Calculated properties

Q: What does r2SCAN give for LaRh3Ga2 [No. 191] (remark: has imaginary modes)?
A: The wavenumber of the most imaginary phonon mode is -25 cm-1 and the highest lattice vibrational frequency is 310 cm-1.

Task: estimate the r2SCAN+rVV10 result for Ba2CaSnS4 [No. 10] (remark: has imaginary modes).
Answer: wavenumber of the most imaginary phonon mode -68 cm-1, highest lattice vibrational frequency 282 cm-1 and highest zone-centre LO frequency 282 cm-1

Q: What does r2SCAN give for SrAl2O4 (strontium monoaluminate) [No. 5] (remark: has imaginary modes)?
A: The wavenumber of the most imaginary phonon mode is -25 cm-1, the highest lattice vibrational frequency is 946 cm-1 and the highest zone-centre LO frequency is 946 cm-1.

Task: estimate the r2SCAN result for BiPdTeO6 [No. 163] (remark: has imaginary modes).
Answer: wavenumber of the most imaginary phonon mode -230 cm-1 and highest lattice vibrational frequency 691 cm-1

Q: What does r2SCAN give for VO(SeO4) [C2/c] (remark: has imaginary modes)?
A: The wavenumber of the most imaginary phonon mode is -441 cm-1 and the highest lattice vibrational frequency is 960 cm-1.

Task: estimate the r2SCAN result for ZnSeO4 (zinc selenate) [No. 62] (remark: has imaginary modes).
Answer: wavenumber of the most imaginary phonon mode -12 cm-1, highest lattice vibrational frequency 947 cm-1 and highest zone-centre LO frequency 947 cm-1

Q: What does r2SCAN+U give for AgCo(SeO4)2 [C2/m] (remark: has imaginary modes)?
A: The wavenumber of the most imaginary phonon mode is -36 cm-1, the highest lattice vibrational frequency is 918 cm-1 and the highest zone-centre LO frequency is 918 cm-1.

Task: estimate the r2SCAN result for InNb2O6 [No. 12] (remark: has imaginary modes).
Answer: wavenumber of the most imaginary phonon mode -370 cm-1